Computed values

According to DFT (r2SCAN), tetragonal TaNbGe₂As₂ (P4mm, tetragonal) has a theoretical bandgap energy of 0.00 eV.

At the r2SCAN+rVV10 level, Rb3YSc2Se6 (C2/m) shows an electron effective mass m_n* (density of states) of 1.6 m₀, a N_c at room temperature of 5.1e+19 cm⁻³, an energy separation to the next conduction band of 0.22 eV, an effective mass (holes) of 0.67 m₀, a m*_DOS,h of 1.3 m₀ and a N_V (300 K) of 3.8e+19 cm⁻³.

According to r2SCAN+rVV10, triclinic C₄H₁₇N₈O₄PS₂ (P1̄, triclinic) has a formation enthalpy of -0.54 eV per atom.

At the DFT (r2SCAN) level, tetragonal Sc₂Co (I4/mmm, tetragonal) shows a B_0 of 76 GPa.

At the r2SCAN+rVV10 level, monoclinic RbTlAgCl₃ (P2₁/m, monoclinic) shows a formation enthalpy of -1.34 eV per atom.

According to DFT (r2SCAN), orthorhombic SrSO₄ (strontium sulphate) (Pnma, orthorhombic) has a Bader partial charge averaged over Sr sites of 1.72 e, a Bader partial charge averaged over S sites of 4.07 e and a Bader partial charge averaged over O sites of -1.45 e.

At the hybrid DFT (HSE06) level, tetragonal Ba₂CrO₃F (P4/nmm, tetragonal) shows a maximum magnitude of the atomic-sphere moment μ(Cr) of 2.34 μB.

At the r2SCAN+U level, monoclinic LaBi₃Mn₄O₁₂ (Pm, monoclinic) shows a magnitude of the spin contribution to the manganese magnetic moment in the presence of SOC of 3.38 μB and a net spin magnetisation including spin-orbit coupling of 15.98 μB per formula unit.